{"formula": "MnMoP2", "sg": "P6_3/mmc", "case": "(11-20) slab, 6.4 Å slab", "xc": "PBEsol+DMFT", "maximum long-time d-shell magnetic moment in the paramagnetic phase [μ_B]": 0.858, "largest instantaneous d-electron local moment [μ_B]": 2.087, "ratio of the quasiparticle effective mass to the band mass": 1.670}
{"formula": "Pt4Ni4Ga", "case": "thin film exposing the (100) face, thickness ≈ 8 Å, indices referred to the ordered cell, Au substituted for the outermost Ni", "xc": "r2SCAN", "calculated E_gap [eV]": 0.00}
{"formula": "Ti5InBi2", "sg": "C2/c", "case": "point defect Va_Bi^0, supercell size: 32 atoms", "xc": "HSE06", "mean density of states in a window of roughly ±0.4 eV centred on EF [states/eV per atom]": 0.640}
{"formula": "Sc2Pd4ZnIn", "sg": "R-3m", "case": "(10-10) slab, 5.2 Å slab", "xc": "HSE06", "workfunction [eV]": 3.82}
{"formula": "BaTiBi3", "sg": "P6_3/mmc", "case": "point defect Rb_Ba, 1 in every 6 substituted", "xc": "HSE06", "mean density of states in a window of roughly ±0.4 eV centred on EF [states/eV per atom]": 0.497}
{"formula": "WPt5", "sg": "Cmmm", "xc": "PBEsol", "remark": "without LO-TO splitting", "ω_max(Γ) [cm^-1]": 186}
{"formula": "Ca3Bi2Sb", "sg": "P6_3/mcm", "case": "(10-10) slab, 14.3 Å slab", "xc": "HSE12", "calculated E_gap [eV]": 0.00}
{"formula": "BaCrP2O7", "sg": "P-1", "case": "point defect Va_O^0 (site 3 of 7), supercell size: 44 atoms", "xc": "PBEsol+DMFT", "maximum long-time d-shell magnetic moment in the paramagnetic phase [μ_B]": 3.928, "largest instantaneous d-electron local moment [μ_B]": 3.973}
{"formula": "ZrPd5As", "sg": "P4/mmm", "case": "point defect Ti_Zr, 1 in every 4 substituted", "xc": "r2SCAN", "substitution energy [eV]": 0.82}
{"formula": "FePtNi2", "sg": "I4/mmm", "case": "point defect Va_Ni^0 (site 2 of 2), 48-atom cell, chemical potentials of the pure elements", "xc": "MACE-MPA-0 (machine-learned potential)", "ΔEf [eV]": 1.54}
{"formula": "Ni4Zn", "sg": "I4/m", "case": "(100) surface, 8.3 Å film", "xc": "r2SCAN", "net spin moment [μB per atom]": 0.46}
{"formula": "BeHg2Te3", "sg": "Cm", "case": "point defect Bi_Hg, 1 in every 12 substituted", "xc": "HSE06", "calculated largest gap near EF [eV]": 1.155, "calculated energy gap between occupied and unoccupied states [eV]": 0.000}
{"formula": "Ta3Mo", "sg": "P21/m", "case": "(010) surface, 9.2 Å film", "xc": "HSE06", "calculated E_gap [eV]": 0.00}
{"formula": "ScO", "sg": "R-3m", "case": "(11-20) slab, 13.1 Å slab", "xc": "r2SCAN", "⟨dNN⟩ [Å]": 2.037, "height difference between the highest and lowest nuclei in the film [Å]": 11.59, "shortest interatomic distance [Å]": 2.000}
{"formula": "Zr2MoN3", "sg": "C2/m", "case": "(100) slab, 17.1 Å slab", "xc": "r2SCAN", "workfunction [eV]": 3.65}
{"formula": "In3P2As", "sg": "Pm", "case": "point defect Sb_P (site 3 of 4), 6.25% Sb substitution", "xc": "r2SCAN", "unit-cell edge length a [Å]": 7.345, "b-axis length [Å]": 4.241, "c lattice constant [Å]": 10.39, "average distance from the impurity site to the 4 nearest atoms [Å]": 2.763, "relative change in volume per atom [%]": 1.339}